Simulation summary

BEEF-vdW on rev-vdW-DF2 geometries predicts that an ordered monolayer of the phosphonic acid C8H19O3P (R-PO(OH)2 → RPO3H* + H*, R = octyl, H* on a surface anion) on bare tetragonal SrTiO3(001), SrO-ended (remark: not checked against measurements; a small difference, which magnifies errors; at one density or more, protons moved, so the layer isn't quite the equation's product; at one density or more, includes a rearrangement of the surface) has a reaction energy per added molecule (on going from 2.20 to 3.30 per nm², negative if favourable) of -2.5 eV. HSE06 on r2SCAN geometries predicts that an O atom (neighbours Zn at 2.00 Å (which has 3 O), Zn at 2.02 Å (4 O), In at 2.11 Å (4 O), In at 2.31 Å (6 O); 2.66 Å from the defect) at an O vacancy (charge 0; the missing O was bonded to 2 In and 2 Zn; nearest metals In at 1.8 Å, Zn at 1.8 Å, Zn at 2.5 Å, In at 2.7 Å and Zn at 3.1 Å) in amorphous indium-zinc oxide (1:2 In:Zn) (remark: such values missed their lab check; a learned potential made the glass) has a quadrupole coupling C_Q of ¹⁷O of -1.88 MHz and a field-gradient asymmetry η of 0.40. DFT (r2SCAN) predicts that an O atom (bonded to 2 Ga and 1 Zn; 3.41 Å from the defect) at an O vacancy with one H 3.5 Å away (charge -1; as H on metal; the missing O was bonded to 3 In and 1 Zn; the metals nearest to the vacant site are Zn at 1.5 Å, Zn at 1.7 Å, Zn at 1.8 Å, Zn at 2.4 Å and Zn at 3.2 Å) in amorphous InGaZnO4 (remark: such values missed their lab check; a learned potential made the glass; metals trap two of the electrons, and in HSE06 such forms are almost never as stable as charge +1; includes a lasting rearrangement of the glass) has a quadrupole coupling C_Q of ¹⁷O of 3.61 MHz and a field-gradient asymmetry η of 0.84. r2SCAN+rVV10 predicts that the reaction O-H* + O-SiCl3* → (O)2SiCl2* + HCl (later ligand exchange; following O-H* + SiCl4 → O-SiCl3* + HCl; the grafted Si is bonded to two O of the surface) on monoclinic HfO2(-111) hydroxylated to 2.3 terminal OH/nm² and 2.3 bridging OH/nm² (1.31 nm² cell) (remark: not checked against measurements) has a reaction energy (to the separated products, at the best site found) of 0.72 eV. LAK on r2SCAN geometries gives an O atom (bonded to 4 In at 2.08 to 2.24 Å) in non-crystalline In2O3 (defect-free, quenched sample 7) (remark: such values missed their lab check; a learned potential made the glass) a quadrupole coupling C_Q of ¹⁷O of 2.44 MHz. r2SCAN+rVV10 gives the etch step (*O)SiF3 + CF3(g) → *O• + SiF3(CF3)(g) (CF3• breaking the last Si-O back bond, from the Si side; once the site has reacted with 2 HF) on α-cristobalite SiO2(101) with a surface F concentration of 4.9 × 10¹⁴ atoms/cm² (1.63 nm² cell) a Si-C distance at the transition state (a bond that the reaction forms) of 1.92 Å and a Si-O distance at the transition state (a bond that the reaction breaks) of 2.10 Å. r2SCAN+rVV10 gives the etch step (*Ge)(*GeH)2GeH + H2O(g) → (*GeH)2GeH(OH) + *GeH (H2O breaking the Ge-Ge back bond) on Ge(110), with one H on each top Ge atom (1.36 nm² cell) (remark: the product has a lower form) a zero-point correction to the reaction energy (from the separated reactants to the product) of -0.03 eV. a mean-field microkinetic model on optB88-vdW//rev-vdW-DF2 (worse than guessing on published processes) gives Mo grown on Mo(110) by thermal ALD with MoCp2Cl2 as the precursor and N2O as the co-reactant (doses: 10 Pa for 2 s then 100 Pa for 10 s, with 5 s purges) (remark: this model missed its lab check; the precursor already loosens a ligand as it lands; the model has no sink for the precursor's carbon, so any that stays limits growth; saturation is unsure, as dense layers rebuild the surface; no growth of Mo, with solid MoO2 favoured; that may be false, as this functional puts deposition too far uphill) a net Mo growth per cycle (300 °C) of 0.00 atoms/nm² and a net Mo growth per cycle (400 °C) of 0.00 atoms/nm². r2SCAN on HSE06 geometries predicts that F on O's site next to interstitial H in HfSiO4 [I41/amd] (charge +1, spin 1/2, about C1 symmetry, nucleus: O with 1 Si at 1.60 Å and 2 Hf at 2.20 to 2.24 Å, 2.61 Å from the atom with the most spin) (remark: this charge is never the stable one; in a test radical the isotropic part was over 25% off the all-electron value) has an isotropic ¹⁷O hyperfine coupling a of -8.82 MHz and an axial ¹⁷O hyperfine coupling b (A∥ = a + 2b) of -4.01 MHz. RPBE//r2SCAN+rVV10 predicts that the removal of one surface atom as H2O(g) on initially bare amorphous Al2O3, after adsorbing 5.4 HCl per nm² (1.11 nm² cell) (remark: not checked against measurements; a rebuilt layer, which a real surface needn't reach; an upper bound; one patch of a glass that a learned potential made) has a removal energy (at the easiest site found, with any ligands taken from the surface) of 0.31 eV. binary-encounter-Bethe (BEB) theory on G0W0 levels//ωB97X-D3(BJ) gives gaseous SiCl3(Me-amd) (name: trichloro(N,N'-dimethylacetamidinato)silane) (remark: not checked against measurements) an electron energy at the peak of the ionization cross section of 71 eV. r2SCAN on HSE06 geometries predicts that Mn substituting for Hf in ordered Hf0.5Zr0.5O2 [Pc, no. 7] (polar orthorhombic phase, Hf and Zr in alternate (001) planes, charge -2, spin 5/2, about C1 symmetry) has a net spin on all the Hf atoms of 0.02 electrons, a net spin on all the Mn atoms of 4.62 electrons, a net spin on all the O atoms of 0.32 electrons and a net spin on all the Zr atoms of 0.04 electrons. hybrid DFT (HSE06) gives substitutional In on the P site near the In-terminated InP(001) surface covered with Al2O3 (4.7 Å into the InP from interface 2, the lower cation-terminated (001) face of InP against Al2O3, at a site bonded to 4 In) (remark: one site in one model; a metastable level; this method missed its lab check) a transition level above valence band of InP (+2/+1) of 0.56 eV, a transition level below conduction band of InP (+2/+1) of 0.76 eV, a transition level above valence band of amorphous Al2O3 (+2/+1) of 1.83 eV, a transition level below conduction band of amorphous Al2O3 (+2/+1) of 3.61 eV, a transition level above valence band of InP (+1/0) of 0.51 eV and a transition level below conduction band of InP (+1/0) of 0.81 eV. DFT-PBEsol gives the band of the antisymmetric N-H stretch of weakly hydrogen-bonded NH2 bonded to Si (one mode per cell) at the reacting site after the step N-H* + Hf(NMe2)4 → N-Hf(NMe2)3* + HNMe2 on β-Si3N4(0001) with 6.0 NH2 and 6.0 NH per nm² (1.5 nm² cell) (remark: not checked against measurements; the product may have lower forms; rough, from few k-points) an infrared intensity (per cell, summed over both in-plane directions) of 29 km/mol. RPBE on rescaled rev-vdW-DF2 geometries predicts that Ga in place of one Ru atom 2.3 Å below the Ru(10-11) surface (remark: the same calculation in rev-vdW-DF2 missed its lab check on pure metals) has a substitution energy (Ga taken from gaseous GaH3 minus 3/2 H2, Ru returned to solid Ru) of -1.02 eV and a segregation energy (from the like site 4.4 Å deep, negative if this site is favored) of 0.18 eV. hybrid DFT (HSE06) predicts that Nb substituting for Zr in baddeleyite (ZrO2) (net spin 0 μB at charge +1 and 1 μB at charge 0) (remark: such energies were too low in their lab check) has a vertical emission energy if radiative (electron capture at charge +1) of 0.56 eV and a vertical photoionization energy (electron release from charge 0) of 2.37 eV.